With PBEsol, we obtain for Si: the Si(001) surface with 2 P and 4 H added, structure 987c8f an energy referenced to the starting point of -4.06 eV.

With PBEsol, we obtain for HfO2: monoclinic HfO2 with 1 Ti added, and 1 Hf and 1 O removed, structure aee370 an energy referenced to the starting point of -0.55 eV.